[r2SCAN+rVV10] cubic cesium antimonide (space group Fm3̄m), (100) facet, outermost layer a half layer of Cs, subsurface CsSb (remark: The ionisation energy lies outside the usual range, so it may be wrong): outward relaxation of surface Cs atoms relative to the slab center = -0.06 Å
[DFT (r2SCAN)] monoclinic LiSrBO₃ (space group P2₁/c), (100) facet, outermost layer O, subsurface Li: outward relaxation of surface O atoms relative to the slab center = -0.24 Å
[DFT (r2SCAN)] tetragonal Ho₂Cu₂In (space group P4/mbm), (100) facet, outermost layer Ho, subsurface Cu: outward relaxation of surface Ho atoms relative to the slab center = -0.16 Å
[DFT (r2SCAN)] FeB-type LaCu, (001) facet, outermost layer LaCu, subsurface LaCu: outward relaxation of surface Cu atoms relative to the slab center = -0.24 Å, outward relaxation of surface La atoms relative to the slab center = 0.22 Å
[DFT (r2SCAN)] tetragonal YSi₃ (space group I4/mmm), (101) facet, outermost layer a half layer of Si, subsurface Y: outward relaxation of surface Si atoms relative to the slab center = -0.02 Å
[DFT (r2SCAN)] orthorhombic Ho₂ZnS₄ (space group Pnma), (100) facet, outermost layer Ho, subsurface 2 S: outward relaxation of surface Ho atoms relative to the slab center = -1.55 Å
[DFT (r2SCAN)] cubic La₅Ru₃Al₂ (space group I2₁3), (110) facet, outermost layer a half layer of LaRu, subsurface La: outward relaxation of surface La atoms relative to the slab center = 0.04 Å, outward relaxation of surface Ru atoms relative to the slab center = -0.66 Å
[DFT (r2SCAN)] orthorhombic Y₃Ir₂PdIn₂Sn (space group Amm2), (010) facet, outermost layer a half layer of YPdSn, subsurface In: outward relaxation of surface Pd atoms relative to the slab center = -0.15 Å, outward relaxation of surface Y atoms relative to the slab center = -0.29 Å, outward relaxation of surface Sn atoms relative to the slab center = 0.15 Å
[DFT (r2SCAN)] C15 LaPt2 (space group Fd-3m), (100) surface, ending in half a plane of La over 2 Pt: outward relaxation of surface La atoms relative to the slab center = -0.20 Å
[DFT (r2SCAN)] hexagonal Er₃CuSiS₇ (space group P6₃), (112̄0) facet, outermost layer Er (out of ErS), subsurface Er, S (out of ErS) and 2 S: outward relaxation of surface Er atoms relative to the slab center = -0.63 Å
[r2SCAN+U] alpha-cobalt sulfate, (001) facet, outermost layer a half layer of Co, subsurface O: outward relaxation of surface Co atoms relative to the slab center = -0.35 Å
[r2SCAN+rVV10] triclinic C₁₂H₁₀Cl₃N₂Sb (space group P1̄), (001) facet, outermost layer Cl, subsurface H₂Cl: outward relaxation of surface Cl atoms relative to the slab center = 0.08 Å
[r2SCAN+U] AgMnPO4 (space group P-1), (010) surface, ending in Ag over O (out of AgO), Ag (out of AgO) and PO: outward relaxation of surface Ag atoms relative to the slab center = -0.82 Å
[r2SCAN+rVV10] triclinic C₄H₁₄MnN₈O₆ (space group P1̄), (121) facet, outermost layer H, subsurface H, O, H and CHNO₂: outward relaxation of surface H atoms relative to the slab center = -0.02 Å
[r2SCAN+rVV10] monoclinic Ba₃Cu₂As₄ (space group C2/m), (001) facet, outermost layer As, subsurface Ba: outward relaxation of surface As atoms relative to the slab center = -0.01 Å
[DFT (r2SCAN)] oldhamite (calcium sulfide), (110) facet, outermost layer CaS, subsurface CaS: outward relaxation of surface Ca atoms relative to the slab center = -0.18 Å, outward relaxation of surface S atoms relative to the slab center = 0.00 Å
[r2SCAN+rVV10] trigonal AlGeTe₃ (space group P3̄1m), (101̄1) facet, outermost layer Te, subsurface Al: outward relaxation of surface Te atoms relative to the slab center = -0.06 Å
[DFT (r2SCAN)] Ta3N5 (space group Cmcm), (001) surface, ending in half a plane of TaN over N: outward relaxation of surface Ta atoms relative to the slab center = -0.26 Å, outward relaxation of surface N atoms relative to the slab center = 0.15 Å
[DFT (r2SCAN)] triclinic silver dichromate (space group P1̄), (101̄) facet, outermost layer O (out of CrO), subsurface O, O, Cr (out of CrO) and CrO: outward relaxation of surface O atoms relative to the slab center = 0.04 Å
[DFT (r2SCAN)] cubic Ni₂Zn₃Ge (space group Fd3̄m), (111) facet, outermost layer a half layer of Ge, subsurface 3 Zn: outward relaxation of surface Ge atoms relative to the slab center = 0.14 Å
[DFT (r2SCAN)] tetragonal Th₂Tl (space group I4/mcm), (211) facet, outermost layer Tl, subsurface Th: outward relaxation of surface Tl atoms relative to the slab center = 0.12 Å
[DFT (r2SCAN)] cubic trinickel silicide (space group Pm3̄m), (110) facet, outermost layer a half layer of Ni, subsurface NiSi: outward relaxation of surface Ni atoms relative to the slab center = -0.17 Å
[DFT (r2SCAN)] monoclinic Ni₂Pt (space group C2/m), (001) facet, outermost layer a half layer of Ni, subsurface Pt: outward relaxation of surface Ni atoms relative to the slab center = -0.32 Å
[DFT (r2SCAN)] Ba2InRuO6 (space group P-3m1), (10-10) surface, ending in BaO (out of Ba2InRuO) over 2 O, BaInRu (out of Ba2InRuO) and O: outward relaxation of surface O atoms relative to the slab center = -0.05 Å, outward relaxation of surface Ba atoms relative to the slab center = -0.16 Å
[DFT (r2SCAN)] Zr5C4 (space group R-3m), (0001) surface, ending in Zr over C: outward relaxation of surface Zr atoms relative to the slab center = -0.01 Å
[DFT (r2SCAN)] anglesite (lead sulfate) (space group Pnma), (001) facet, outermost layer 2 O, subsurface S: outward relaxation of surface O atoms relative to the slab center = 0.00 Å
[DFT (r2SCAN)] monoclinic tin(IV) selenite (space group P2₁/c), (001) facet, outermost layer SeO, subsurface O and O: outward relaxation of surface O atoms relative to the slab center = -0.26 Å, outward relaxation of surface Se atoms relative to the slab center = 0.04 Å
[DFT (r2SCAN)] C49-titanium disilicide, (010) facet, outermost layer Si, subsurface Ti: outward relaxation of surface Si atoms relative to the slab center = -0.13 Å
[DFT (r2SCAN)] rhombohedral CaAg₂(CO₃)₂ (space group R3̄), (011̄8) facet, outermost layer O, subsurface AgO: outward relaxation of surface O atoms relative to the slab center = -0.18 Å
[DFT (r2SCAN)] KAgF4 (space group I4/mcm), (001) surface, ending in half a plane of Ag over 2 F: outward relaxation of surface Ag atoms relative to the slab center = -1.17 Å
[DFT (r2SCAN)] Ca2Al2SiO7 (space group P21), (001) surface, ending in O over CaSiO: outward relaxation of surface O atoms relative to the slab center = -0.57 Å
[r2SCAN+U] BaCo(SeO3)2 (space group Pnma), (100) surface, ending in SeO2 over O: outward relaxation of surface Se atoms relative to the slab center = 0.09 Å